First-principles data

[DFT (r2SCAN)] OsAl [Pm-3m], Rh migration by the vacancy mechanism, on Al's site, paired with a vacancy of Al (remark: this method missed its lab check; a lower, disordered structure isn't counted; an upper bound): activation energy of diffusion at a fixed vacancy concentration = 3.78 eV
[RPBE on r2SCAN geometries] rhodium aluminide (RhAl) [Pm-3m], vacancy-mediated migration of W, on the Al sublattice, in a pair with one Al vacancy (remark: the same calculation in r2SCAN missed its lab check): activation energy of diffusion at a fixed vacancy concentration = 3.00 eV
[optB86b-vdW on r2SCAN geometries] molybdenum monophosphide (MoP) [P-6m2], vacancy-mediated migration of Ge, on the P sublattice, in a pair with one P vacancy (remark: the same calculation in r2SCAN missed its lab check): activation energy of diffusion at a fixed vacancy concentration = 1.88 eV
[PBEsol on r2SCAN geometries] AlN2Ti [I4_1/amd], vacancy-mediated migration of Fe, ordered alloy, substitutional on the N site, paired with a N vacancy (remark: the same calculation in r2SCAN missed its lab check; a lower path may be missing): activation energy of diffusion at a fixed vacancy concentration = 2.27 eV
[optB86b-vdW on r2SCAN geometries] zirconium mononitride (ZrN) [Fm-3m], vacancy-mediated migration of Y, on the Zr sublattice, in a pair with one Zr vacancy (remark: the same calculation in r2SCAN missed its lab check): activation energy of diffusion at a fixed vacancy concentration = 4.41 eV
[RPBE on r2SCAN geometries] tungsten semicarbide (W2C) [P-31m], vacancy-mediated migration of Re, on the W sublattice, in a pair with one W vacancy (remark: the same calculation in r2SCAN missed its lab check): activation energy of diffusion at a fixed vacancy concentration = 2.51 eV
[optB86b-vdW on r2SCAN geometries] RhSi [Pnma], Cr migration by the vacancy mechanism, on Rh's site, paired with a vacancy of Rh, axes b < a < c (remark: the same calculation in r2SCAN missed its lab check; an upper bound): activation energy of diffusion at a fixed vacancy concentration = 2.63 eV
[PBEsol on r2SCAN geometries] IrAl [Pm-3m], Mg migration by the vacancy mechanism, on Ir's site, paired with a vacancy of Ir (remark: the same calculation in r2SCAN missed its lab check; an upper bound): activation energy of diffusion at a fixed vacancy concentration = 4.78 eV
[DFT (r2SCAN)] zirconium monocarbide (ZrC) [Fm-3m], vacancy-mediated migration of Zn, on the Zr sublattice, in a pair with one Zr vacancy (remark: this method missed its lab check; a lower path may be missing): activation energy of diffusion at a fixed vacancy concentration = 1.36 eV
[optB86b-vdW on r2SCAN geometries] NiAl [Pm-3m], Si migration by the vacancy mechanism, starting from Si on Ni's site and a vacancy of Ni, whose lowest pair has Si moved to Al's site (remark: the same calculation in r2SCAN missed its lab check; an upper bound): activation energy of diffusion at a fixed vacancy concentration = 1.82 eV
[RPBE on r2SCAN geometries] NbB2 [P6/mmm], Mn migration by the vacancy mechanism, on Nb's site, paired with a vacancy of Nb (remark: the same calculation in r2SCAN missed its lab check; an upper bound): activation energy of diffusion at a fixed vacancy concentration = 5.05 eV
[optB86b-vdW on r2SCAN geometries] trimolybdenum silicide (Mo3Si) [Pm-3n], vacancy-mediated migration of Ge, on the Mo sublattice, in a pair with one Mo vacancy (remark: the same calculation in r2SCAN missed its lab check; an upper bound): activation energy of diffusion at a fixed vacancy concentration = 1.53 eV
[PBEsol on r2SCAN geometries] nickel disilicide (NiSi2) [Fm-3m], vacancy-mediated migration of Al, on the Si sublattice, in a pair with one Si vacancy (remark: the same calculation in r2SCAN missed its lab check; an upper bound): activation energy of diffusion at a fixed vacancy concentration = 1.35 eV
[RPBE on r2SCAN geometries] ditantalum carbide (Ta2C) [P-3m1], vacancy-mediated migration of Sb, on the Ta sublattice, in a pair with one Ta vacancy (remark: the same calculation in r2SCAN missed its lab check): activation energy of diffusion at a fixed vacancy concentration = 2.96 eV
[DFT (r2SCAN)] molybdenum monocarbide (MoC) [P-6m2], vacancy-mediated migration of Fe, on the C sublattice, in a pair with one C vacancy (remark: this method missed its lab check; a lower path may be missing): activation energy of diffusion at a fixed vacancy concentration = 2.35 eV
[DFT (r2SCAN)] pentatitanium trisilicide (Ti5Si3) [P6_3/mcm], vacancy-mediated migration of Y, on the Ti sublattice, in a pair with one Ti vacancy (remark: this method missed its lab check; an upper bound): activation energy of diffusion at a fixed vacancy concentration = 2.85 eV